DFT results

We ran r²SCAN+rVV10//rev-vdW-DF2 on atomic H adsorbed on Ru(0001) precovered with 1.3 chd per nm² (1.59 nm² cell, chd: 1,3-cyclohexadiene) (remark: the same calculation in rev-vdW-DF2 missed its lab check on clean surfaces; the search may have missed a lower arrangement of the layer; the clean surface's cell may differ in width) and found that its shift in adsorption energy vs. the clean surface (positive if weaker) is 0.03 eV. When Co(CH3NC(CH3)NCH2) adsorbed on Co/Si-terminated CoSi(100) precovered with 6.8 SiCl per nm² (1.17 nm² cell) is calculated with rev-vdW-DF2 (remark: this method missed its lab check on clean surfaces; the layer has a lower arrangement that the search missed; it binds differently on the clean surface), the shift in adsorption energy vs. the clean surface (positive if weaker) is 0.28 eV. We ran rev-vdW-DF2 on Al(CH3)2 adsorbed on Al/Ni-terminated NiAl(110) precovered with 3.7 (Cp) per nm² (1.64 nm² cell) (remark: this method missed its lab check on clean surfaces; an adsorbed state may be short-lived; the clean surface's cell may differ in width) and found that its shift in adsorption energy vs. the clean surface (positive if weaker) is 0.70 eV. When SiH₂I adsorbed on a NiSi(111) surface terminated by nickel and silicon and already carrying 1.9 cyclopentadienyl ligands per square nanometer (periodic surface cell of 1.54 square nanometres) is calculated with rev-vdW-DF2 (remark: this method missed its lab check on clean surfaces; the clean surface's cell may differ in width), the shift in adsorption energy vs. the clean surface (positive if weaker) is -0.07 eV. We ran r²SCAN+rVV10//rev-vdW-DF2 on O₂ adsorbed on Rh(111) with an Cl precoverage of 6.0 nm⁻² (periodic surface cell of 1.01 square nanometres) (remark: the same calculation in rev-vdW-DF2 missed its lab check on clean surfaces; an adsorbed state may be short-lived; the slab's lower magnetic state isn't used) and found that its shift in adsorption energy vs. the clean surface (positive if weaker) is 0.54 eV. We ran RPBE//rev-vdW-DF2 on MoF₅ adsorbed on Mo(110) with an B precoverage of 23.2 nm⁻² (periodic surface cell of 1.12 square nanometres) (remark: the same calculation in rev-vdW-DF2 missed its lab check on clean surfaces; a ligand has nearly left the adsorbed molecule; an adsorbed state may be short-lived; it may split as it lands) and found that its shift in adsorption energy vs. the clean surface (positive if weaker) is 1.69 eV. We ran r²SCAN+rVV10//rev-vdW-DF2 on Cu(acac)2 adsorbed on Al-terminated θ-CuAl2(001) precovered with 2.7 CH3CH(CH2)CH3 per nm² (1.83 nm² cell, acac: acetylacetonate) (remark: the same calculation in rev-vdW-DF2 missed its lab check on clean surfaces; the surface itself rearranges; it may split as it lands; a bond is so stretched that an adsorbate may be little more than its pieces; the search may have missed a lower arrangement of the layer) and found that its shift in adsorption energy vs. the clean surface (positive if weaker) is 0.30 eV. We ran rev-vdW-DF2 on MoF6 adsorbed on Si-terminated tetragonal MoSi2(112) precovered with 16.9 Si per nm² (1.24 nm² cell) (remark: this method missed its lab check on clean surfaces; the layer rearranges into a lower form than its reference; a ligand has nearly left the adsorbed molecule; the layer has a lower arrangement that the search missed) and found that its shift in adsorption energy vs. the clean surface (positive if weaker) is 0.20 eV. We ran optB88-vdW//rev-vdW-DF2 on atomic H on O-precovered Ir(111) (5.0 O/nm²) (periodic surface cell of 1.61 square nanometres) (remark: the same calculation in rev-vdW-DF2 missed its lab check on clean surfaces; the clean surface's cell may differ in width) and found that its shift in adsorption energy vs. the clean surface (positive if weaker) is 0.11 eV. We ran optB88-vdW//rev-vdW-DF2 on TiI4 adsorbed on Si-terminated C54-TiSi2(111) precovered with 10.3 Cl per nm² (1.36 nm² cell) (remark: the same calculation in rev-vdW-DF2 missed its lab check on clean surfaces; the surface itself rearranges; the layer rearranges into a lower form than its reference; it may split as it lands; an adsorbed state may be short-lived; the layer has a lower arrangement that the search missed; may include a further rebuilding of the surface; it binds differently on the clean surface) and found that its shift in adsorption energy vs. the clean surface (positive if weaker) is 0.65 eV. We ran RPBE//rev-vdW-DF2 on SiH₃N(CH₃)₂/CoSi₂(111) (Si termination, N(CH₃)₂ precoverage 3.6 nm⁻²) (periodic surface cell of 1.12 square nanometres) (remark: the same calculation in rev-vdW-DF2 missed its lab check on clean surfaces; it binds differently on the clean surface) and found that its shift in adsorption energy vs. the clean surface (positive if weaker) is 0.30 eV. When Si2H6 adsorbed on Si-terminated NiSi2(111) precovered with 3.3 acac per nm² (1.54 nm² cell, acac: acetylacetonate) is calculated with optB88-vdW//rev-vdW-DF2 (remark: the same calculation in rev-vdW-DF2 missed its lab check on clean surfaces; the clean surface's cell may differ in width), the shift in adsorption energy vs. the clean surface (positive if weaker) is -0.01 eV.